* BPS4 (I222): the Bethe-Salpeter equation (on r²SCAN's bands) S_1 exciton binding energy (BSE) 0.691 eV, ΔE_ST 236.5 meV
* SrHF (P-62m): the Bethe-Salpeter equation (on r²SCAN's bands) S_1 exciton binding energy (BSE) 0.912 eV, E(first bright exciton) − E(S_1) 0.000 meV, splitting between the lowest singlet and the first non-dark singlet 0.000 meV, first bright exciton's total oscillator strength 5.21 per nm³, f_osc (first bright exciton, optimal polarization) 7.8 per nm³, ΔE_ST 413.8 meV
* CaCN2 (R-3m): the Bethe-Salpeter equation (on r²SCAN's bands) S_1 exciton binding energy (BSE) 1.541 eV, E(first bright exciton) − E(S_1) 201 meV, first bright exciton's total oscillator strength 0.24 per nm³, f_osc (first bright exciton, optimal polarization) 0.4 per nm³, ΔE_ST 565.7 meV
* LiPHF5 (P1), gap: G0W0: the Bethe-Salpeter equation (on r²SCAN's bands) S_1 exciton binding energy (BSE) 3.025 eV, E(first bright exciton) − E(S_1) 0.000 meV, splitting between the lowest singlet and the first non-dark singlet 0.000 meV, first bright exciton's total oscillator strength 3.06 per nm³, f_osc (first bright exciton, optimal polarization) 9.2 per nm³, ΔE_ST 1052.1 meV
* K3Ta3O12B2 (P-62m): the Bethe-Salpeter equation (on r²SCAN's bands) S_1 exciton binding energy (BSE) 0.448 eV, splitting between the lowest singlet and the first non-dark singlet 0.000 meV, ΔE_ST 7.3 meV
* MgK2H4 (I4/mmm): the Bethe-Salpeter equation (on r²SCAN's bands) S_1 exciton binding energy (BSE) 0.825 eV, ΔE_ST 305.1 meV
* K2O (P-62m): the Bethe-Salpeter equation (on r²SCAN's bands) S_1 exciton binding energy (BSE) 0.568 eV, E(first bright exciton) − E(S_1) 0.000 meV, first bright exciton's total oscillator strength 0.41 per nm³, f_osc (first bright exciton, optimal polarization) 1.2 per nm³
* TaHgF6 (C2/m): the Bethe-Salpeter equation (on r²SCAN's bands) S_1 exciton binding energy (BSE) 2.156 eV, E(first bright exciton) − E(S_1) 0.000 meV, splitting between the lowest singlet and the first non-dark singlet 0.000 meV, first bright exciton's total oscillator strength 2.09 per nm³, f_osc (first bright exciton, optimal polarization) 6.3 per nm³, ΔE_ST 1356.9 meV
* Li2CsCl3 (I4/mmm): the Bethe-Salpeter equation (on r²SCAN's bands) S_1 exciton binding energy (BSE) 0.999 eV, E(first bright exciton) − E(S_1) 0.000 meV, splitting between the lowest singlet and the first non-dark singlet 0.000 meV, first bright exciton's total oscillator strength 12.02 per nm³, f_osc (first bright exciton, optimal polarization) 18.0 per nm³, ΔE_ST 165.3 meV
* NbAgO3 (R-3): the Bethe-Salpeter equation (on r²SCAN's bands) S_1 exciton binding energy (BSE) 0.643 eV, E(first bright exciton) − E(S_1) 0.000 meV, splitting between the lowest singlet and the first non-dark singlet 0.000 meV, first bright exciton's total oscillator strength 0.25 per nm³, f_osc (first bright exciton, optimal polarization) 0.4 per nm³, ΔE_ST 75.6 meV
* calcite-type GaBO3, gap: G0W0: the Bethe-Salpeter equation (on r²SCAN's bands) S_1 exciton binding energy (BSE) 0.521 eV, E(first bright exciton) − E(S_1) 0.000 meV, splitting between the lowest singlet and the first non-dark singlet 0.000 meV, first bright exciton's total oscillator strength 1.24 per nm³, f_osc (first bright exciton, optimal polarization) 1.9 per nm³, ΔE_ST 84.2 meV
* δ-AlO2H (Pmn21), gap: G0W0: the Bethe-Salpeter equation (on r²SCAN's bands) S_1 exciton binding energy (BSE) 0.541 eV, E(first bright exciton) − E(S_1) 0.000 meV, first bright exciton's total oscillator strength 1.82 per nm³, f_osc (first bright exciton, optimal polarization) 5.5 per nm³, ΔE_ST 85.9 meV